Computed values

Formula, Symmetry, System, Theory, Result
hexagonal BN, -, "(0001) biaxial strain, ε = +2%", rev-vdW-DF2, softest optical mode frequency at q = 0 (negative if unstable) 41.13 cm-1
V₂STe₂, P-6m2, sheared by +5.4% between the [1-100] and [11-20] axes, GGA-PBEsol, electron spin polarization in an energy window around E_F -52.20 %; maximum local spin moment 1.102 μB; E_strained − E_unstrained 3.680 meV per atom; shear stress component 1.220 GPa
BeZn₃S₄ (beryllium zinc sulfide), P3m1, -, GGA-PBEsol, electron effective mass m* 0.21 m_e
CdZn₆O₇ (cadmium zinc oxide), C2/m, -, LDA, E_form -1.77 eV per atom